Calculated properties

According to HISS, an interstitial C defect in the near-interface region of a SiO2/4H-SiC(1-100) stack (0.9 Å into the 4H-SiC from interface 1, bonded to 3 C at charge +2, bonded to 3 C + 1 Si at charge -4) (remark: one site in one model; includes a wider rearrangement of the stack; the defect moves or rebonds away from this site; the same calculation in HSE06 missed its lab check) has a thermodynamic transition level ε(+2/+1) relative to the 4H-SiC valence band maximum of 0.79 eV and a thermodynamic transition level ε(+1/0) relative to the 4H-SiC valence band maximum of 2.01 eV.